formula; case; functional; remark; average tin–chlorine bond length [Å]; H-bond count with outer waters (solute as donor); number of HOH···solute hydrogen bonds from the outer waters
SnCl4²⁻ ion in water solution; see-saw coordination, S = 0 state; B3LYP-D4/C-PCM with 12 explicit outer waters; a species may have a lower form; 2.736; 0.00; 9